Computed values

compound, system, theory, remark, result
Si2N2O (amorphous), "reaction Si-O + H2O → Si-OH + H-O of one molecule with one Si-O bond, at a typical Si–O–Si linkage of 114°, breaking bond 1.64 Å, target Si bonded to 1 O and 3 N, leaving O to 2 Si", r2SCAN+rVV10, a learned potential made the glass; the attacked bond doesn't fully break, zero-point correction to the transition-state energy (relative to the free gas and the empty glass) 0.04 eV
"a-SiBCN (8 at.% H, Si28B24N54C8H10 supercell)", "reaction B-N + HF → B-F + H-N of one molecule with one B-N bond, at one 1.44 Å bond picked for a low transition state, with the attacked B bonded to 3 N, and the leaving N to 1 H, 1 B and 1 Si at angles of 116° and 118° to the bond", r2SCAN+rVV10, the glass is a bond-switching model; this glass's gap and easiest reactions may be those of defects; the highest of 2 saddles; the attacked bond doesn't fully break, zero-point correction to the transition-state energy (relative to the free gas and the empty glass) 0.00 eV
Al2SiO5 (amorphous), "reaction Si-O + NH3 → Si-NH2 + H-O of one molecule with one Si-O bond, one typical bond, r(Si–O) = 1.66 Å, CN(attacked Si) = 4 O, CN(leaving O) = 1 Si + 2 Al, θ at O = 106°, 116° relative to the bond", r2SCAN+rVV10, a learned potential made the glass; other bonds change too; the attacked bond doesn't fully break, zero-point correction to the transition-state energy (relative to the free gas and the empty glass) 0.07 eV; zero-point correction to the reaction energy (from the free gas and the empty glass) 0.13 eV
β-Si3N4(0001) with 6.0 NH2 and 6.0 NH per nm², "reaction N-H* + ZrCl4 → N-ZrCl3* + HCl (first ligand exchange), 1.50 nm² cell", r2SCAN+rVV10, -, zero-point correction to the transition-state energy (relative to the separated reactants) -0.08 eV; zero-point correction to the reaction energy (from the separated reactants to the separated products) -0.12 eV
Si(111)-Cl surface, "reaction SiH2(g) + Cl* → SiH2Cl* (insertion in a surface bond) at a surface Si atom, slab model with a 1.15 nm² lateral cell", r2SCAN+rVV10, a structure isn't fully relaxed; other bonds change too; the saddle covers only part of the step; the saddle may be that of another motion, zero-point correction to the transition-state energy (relative to the separated reactants) 0.10 eV
"hydroxylated (101) surface of α-cristobalite SiO2, 4.9 OH nm⁻², all single silanols", "reaction O-Zr(C5H5)(NMe2)2* + H → O-Zr(C5H5)(NMe2)* + HNMe2 (ligand's removal by a hydrogen atom; following O-H* + ZrCp(NMe2)3 → O-Zr(C5H5)(NMe2)2* + HNMe2; the grafted Zr is bonded to one O of the surface), slab model with a 1.63 nm² lateral cell", r2SCAN+rVV10, -, zero-point correction to the transition-state energy (relative to the separated reactants) 0.14 eV
organosilicate glass (SiCOH) with CH3/Si = 2/3 (Si27C18O45H54 model), "reaction Si-CH3 + H2 → Si-H + CH4 of one molecule with one Si-CH3 bond, scission of a representative 1.84 Å bond, with 3 O and 1 C around the attacked silicon and 3 H and 1 Si around the leaving carbon, whose other bonds lie 110°, 110° and 111° from it", r2SCAN+rVV10, the glass is a bond-switching model; other bonds change too, zero-point correction to the transition-state energy (relative to the free gas and the empty glass) 0.13 eV
Al3O3N (amorphous), "reaction Al-N + H2O → Al-OH + H-N of one molecule with one Al-N bond, one typical bond, r(Al–N) = 1.82 Å, CN(attacked Al) = 2 O + 2 N, CN(leaving N) = 4 Al, θ at N = 106°, 115°, 127° relative to the bond", r2SCAN+rVV10, a learned potential made the glass; other bonds change too; the attacked bond doesn't fully break, zero-point correction to the transition-state energy (relative to the free gas and the empty glass) 0.01 eV; zero-point correction to the reaction energy (from the free gas and the empty glass) 0.18 eV
"hydroxylated m-ZrO2(-111), bridging OH coverage 4.5 nm⁻²", "reaction OH* + aniline → NHPh* + H2O, 1.33 nm² of surface per supercell", r2SCAN+rVV10, -, zero-point correction to the transition-state energy (relative to the separated reactants) -0.08 eV
Cl-covered Si(001)-2×1, "reaction SiH2(g) + Cl* → SiH2Cl* (insertion in a surface bond) at a surface Ge atom next to Si, 2.36 nm² cell", r2SCAN+rVV10, a structure isn't fully relaxed, zero-point correction to the transition-state energy (relative to the separated reactants) 0.12 eV; zero-point correction to the adsorption energy before reaction 0.16 eV; zero-point correction to the reaction energy (from the separated reactants to the product) 0.18 eV
amorphous InGaZnO4, "reaction Zn-O + H2O → Zn-OH + H-O of one molecule with one Zn-O bond, at one 1.97 Å bond picked for a low transition state, with the attacked Zn bonded to 4 O, and the leaving O to 2 Zn and 2 In at angles of 84°, 113° and 166° to the bond", r2SCAN+rVV10, a learned potential made the glass; other bonds change too; the attacked bond doesn't fully break, zero-point correction to the transition-state energy (relative to the free gas and the empty glass) 0.03 eV; zero-point correction to the reaction energy (from the free gas and the empty glass) 0.13 eV
Zr2Al2O7 (amorphous), "reaction Al-O + H2O → Al-OH + H-O of one molecule with one Al-O bond, one typical bond, r(Al–O) = 1.82 Å, CN(attacked Al) = 5 O, CN(leaving O) = 1 Al + 2 Zr, θ at O = 108°, 136° relative to the bond", r2SCAN+rVV10, a learned potential made the glass; other bonds change too; the attacked bond doesn't fully break; a higher saddle may lie on the way, zero-point correction to the transition-state energy (relative to the free gas and the empty glass) 0.00 eV